Relaxed structures from a DFT study of a kink in the B step (close-packed, with a triangular microfacet) on the (111) surface of Ni (Fm-3m); unreconstructed, from the vicinal (9 11 5) surface with kinks 6.1 Å apart and terraces 7.1 Å wide

They can include metastable forms, forms that only their symmetry keeps from distorting, and reference structures, such as a clean host or a free molecule. Many lattices were held, and may come from another functional.

A slab (21 Ni atoms, net moment 13.6 μB), relaxed in PBEsol:
21
Lattice="2.4481 0 0 0 7.3442 0 0 0 23.5" pbc="T T F"
Ni 0 1.672 6.089
Ni 1.224 3.676 6.591
Ni 0 5.696 7.131
Ni 1.224 0.371 7.674
Ni 0 2.441 8.298
Ni 1.224 4.502 8.871
Ni 0 6.539 9.434
Ni 1.224 1.223 10.019
Ni 0 3.266 10.59
Ni 1.224 5.305 11.177
Ni 0 0 11.75
Ni 1.224 2.04 12.323
Ni 0 4.078 12.91
Ni 1.224 6.121 13.481
Ni 0 0.805 14.066
Ni 1.224 2.842 14.629
Ni 0 4.903 15.202
Ni 1.224 6.973 15.826
Ni 0 1.648 16.369
Ni 1.224 3.668 16.909
Ni 0 5.672 17.411

A slab (52 Ni atoms, net moment 33.9 μB), relaxed in PBEsol:
52
Lattice="6.477 0 0 2.3132 6.9704 0 0 0 23.7" pbc="T T F"
Ni 1.156 1.392 6.136
Ni 5.337 2.141 6.332
Ni 3.011 2.877 6.526
Ni 7.175 3.649 6.725
Ni 4.852 4.403 6.942
Ni 2.55 5.163 7.147
Ni 6.707 5.927 7.371
Ni 4.396 6.693 7.571
Ni 6.23 0.463 7.801
Ni 3.917 1.237 8.02
Ni 1.62 2.027 8.313
Ni 5.781 2.802 8.535
Ni 3.475 3.577 8.763
Ni 7.643 4.36 8.984
Ni 5.327 5.127 9.206
Ni 3.017 5.89 9.433
Ni 7.175 6.658 9.661
Ni 2.547 0.446 9.898
Ni 6.709 1.209 10.135
Ni 4.392 1.978 10.352
Ni 2.08 2.75 10.588
Ni 6.249 3.514 10.808
Ni 3.939 4.284 11.046
Ni 8.1 5.053 11.274
Ni 5.784 5.817 11.507
Ni 3.473 6.585 11.737
Ni 5.318 0.385 11.963
Ni 3.006 1.154 12.193
Ni 0.69 1.917 12.426
Ni 4.851 2.687 12.654
Ni 2.542 3.457 12.892
Ni 6.71 4.22 13.112
Ni 4.398 4.992 13.348
Ni 2.081 5.761 13.565
Ni 6.243 6.524 13.802
Ni 1.615 0.312 14.039
Ni 5.773 1.081 14.267
Ni 3.464 1.843 14.494
Ni 1.147 2.61 14.716
Ni 5.315 3.393 14.937
Ni 3.009 4.169 15.165
Ni 7.17 4.944 15.387
Ni 4.873 5.733 15.68
Ni 2.56 6.507 15.899
Ni 4.395 0.277 16.129
Ni 2.084 1.043 16.329
Ni 6.24 1.807 16.553
Ni 3.938 2.567 16.758
Ni 1.616 3.322 16.975
Ni 5.779 4.094 17.174
Ni 3.453 4.829 17.368
Ni 7.634 5.578 17.564

A slab (16 Ni atoms, net moment 10.5 μB), relaxed in PBEsol:
16
Lattice="2.4481 0 0 0 7.3442 0 0 0 20.7" pbc="T T F"
Ni 0.612 6.777 6.136
Ni 1.836 1.437 6.635
Ni 0.612 3.455 7.185
Ni 1.836 5.472 7.721
Ni 0.612 0.197 8.345
Ni 1.836 2.258 8.914
Ni 0.612 4.291 9.48
Ni 1.836 6.32 10.067
Ni 0.612 1.024 10.633
Ni 1.836 3.053 11.22
Ni 0.612 5.087 11.786
Ni 1.836 7.147 12.355
Ni 0.612 1.872 12.979
Ni 1.836 3.889 13.515
Ni 0.612 5.907 14.065
Ni 1.836 0.567 14.564

A slab (40 Ni atoms, net moment 26.5 μB), relaxed in PBEsol:
40
Lattice="6.477 0 0 2.3132 6.9704 0 0 0 21" pbc="T T F"
Ni 6.704 5.998 6.164
Ni 4.411 6.747 6.362
Ni 6.248 0.517 6.556
Ni 3.935 1.287 6.753
Ni 1.615 2.044 6.971
Ni 5.787 2.805 7.178
Ni 3.471 3.565 7.4
Ni 7.633 4.334 7.603
Ni 5.303 5.073 7.835
Ni 2.991 5.846 8.05
Ni 7.174 6.64 8.341
Ni 2.543 0.438 8.564
Ni 6.718 1.217 8.793
Ni 4.404 1.999 9.011
Ni 2.089 2.763 9.232
Ni 6.253 3.528 9.465
Ni 3.933 4.293 9.69
Ni 8.093 5.052 9.928
Ni 5.779 5.818 10.167
Ni 3.467 6.579 10.385
Ni 5.323 0.392 10.615
Ni 3.011 1.152 10.833
Ni 0.697 1.918 11.072
Ni 4.857 2.677 11.31
Ni 2.538 3.442 11.535
Ni 6.701 4.207 11.768
Ni 4.386 4.971 11.989
Ni 2.072 5.753 12.207
Ni 6.247 6.532 12.436
Ni 1.617 0.331 12.659
Ni 5.799 1.124 12.95
Ni 3.487 1.897 13.165
Ni 1.157 2.636 13.397
Ni 5.319 3.405 13.6
Ni 3.003 4.165 13.822
Ni 7.176 4.927 14.029
Ni 4.855 5.684 14.247
Ni 2.542 6.453 14.444
Ni 4.379 0.223 14.638
Ni 2.086 0.972 14.836
